compound & system & functional & remark & result \\
\hline
a-SiO2 (free OH areal density 1.4 nm⁻²) & one impact of a neutral 5 eV Cl atom, incident along the normal, aimed at a point 0.1 Å from the highest Si atom, on a line that passes 1.28 Å from O at the top and 1.96 Å from H 0.1 Å above the top, slab at 0 K & r2SCAN molecular dynamics & the total energy wasn't well conserved; one trajectory, not a mean; a learned potential made the glass & kinetic energy of the atoms that stay (at the run's end, after 477 fs) 1.51 eV; gain in potential energy (at the run's end, after 477 fs) 1.22 eV; energy carried off by the damping that stands for the surrounding solid (at the run's end, after 477 fs) 2.43 eV \\
rearranged form of amorphous Al2O3 with F & one impact of a neutral 25 eV Ar atom, incident along the normal, on a line that passes 0.41 Å from Al 1.6 Å below the top and 1.94 Å from O 0.8 Å below the top, slab at 0 K & r2SCAN molecular dynamics & one trajectory, not a mean; a learned potential made the glass & kinetic energy of the atoms that stay (at the run's end, after 261 fs) 7.69 eV; gain in potential energy (at the run's end, after 261 fs) 7.99 eV; energy carried off by the damping that stands for the surrounding solid (at the run's end, after 261 fs) 8.04 eV \\
pristine Al(100) & one impact of a neutral 25 eV Ar atom, normal incidence, impact line 1.06 Å from one top Al atom and 1.96 Å from another top Al atom, slab at 0 K & r2SCAN molecular dynamics & one trajectory, not a mean & kinetic energy of the atoms that stay (at the run's end, after 346 fs) 3.72 eV; gain in potential energy (at the run's end, after 346 fs) 5.23 eV; energy carried off by the damping that stands for the surrounding solid (at the run's end, after 346 fs) 14.62 eV \\
F-terminated Si(100)-(2×1) (one F per dimer atom) & one impact of a neutral 75 eV Ar atom, normal incidence, aimed 0.1 Å from the middle of the widest gap between the top atoms, path passing 1.89 Å from Si 1.2 Å below the top and 0.15 Å from Si 2.5 Å below the top, slab at 0 K & r2SCAN molecular dynamics & the slab is thin for this impact; one trajectory, not a mean & kinetic energy of the atoms that stay (at the run's end, after 538 fs) 3.10 eV; gain in potential energy (at the run's end, after 538 fs) 14.34 eV; energy carried off by the damping that stands for the surrounding solid (at the run's end, after 538 fs) 12.09 eV \\
Mo(110) + 0.5 ML O (3-fold hollow, 2×1) & one impact of a neutral 25 eV Kr atom, polar angle 0°, aim 0.1 Å from highest Mo, trajectory clearing an O at 1.1 Å above the top by 1.77 Å and an O at 1.1 Å above the top by 1.78 Å, T_slab = 0 K & r2SCAN molecular dynamics & one trajectory, not a mean & kinetic energy of the atoms that stay (at the run's end, after 393 fs) 5.51 eV; gain in potential energy (at the run's end, after 393 fs) 9.69 eV; energy carried off by the damping that stands for the surrounding solid (at the run's end, after 393 fs) 6.61 eV \\
initially bare W(110), after adding 14.2 F per nm² & one impact of a neutral 25 eV Ar atom, incident along the normal, on a line that passes 1.68 Å from F 1.6 Å above the top and 1.37 Å from F 1.3 Å above the top, slab at 0 K & r2SCAN molecular dynamics & one trajectory, not a mean & kinetic energy of the atoms that stay (at the run's end, after 537 fs) 5.17 eV; gain in potential energy (at the run's end, after 537 fs) 6.71 eV; energy carried off by the damping that stands for the surrounding solid (at the run's end, after 537 fs) 7.88 eV \\
pristine Cu(111) & one impact of a neutral 25 eV Ar atom, launched straight down at a 0 K slab, toward a spot 0.1 Å from the highest Cu atom, on a line 0.10 Å from a top Cu and 1.36 Å from another Cu 2.1 Å below the top & r2SCAN molecular dynamics & one trajectory, not a mean & kinetic energy of the atoms that stay (at the run's end, after 538 fs) 3.10 eV; gain in potential energy (at the run's end, after 538 fs) 5.75 eV; energy carried off by the damping that stands for the surrounding solid (at the run's end, after 538 fs) 13.07 eV \\